We ran mBEEF on a (010) slab of Ta3Mo2Rh (Cmmm, no. 65) (20.1 Å thick film) and found that its calculated band gap is 0.0 eV. When KNa2P (Fm-3m, no. 225) is calculated with LAK, the calculated band gap is 1.9 eV. We ran HSEsol+SOC on the (110) surface of IrRh2Pt (P4/mmm) (7.6 Å film) and found that its calculated band gap is 0.0 eV. We ran GGA-PBEsol on a (110) slab of FeIr5In4 (P4/mmm, no. 123) (8.5 Å thick film) and found that its calculated band gap is 0.0 eV. When a (010) slab of ordered Ga0.5Al0.5As0.5Sb0.5 (Pmc21, no. 26) (7.2 Å thick film) is calculated with HSE12s, the calculated band gap is 1.1 eV. When Pd4S (P-421c, no. 114) is calculated with HSE, the calculated band gap is 0.0 eV. We ran r²SCAN+D3(BJ)-ATM on a (110) slab of CsCl-type ScZn (9.3 Å thick film) and found that its calculated band gap is 0.0 eV. We ran HSE06+D3 on an ultrathin sheet of SrMgBiI (R-3m, no. 166) (layer number N = 1) and found that its calculated band gap is 1.9 eV.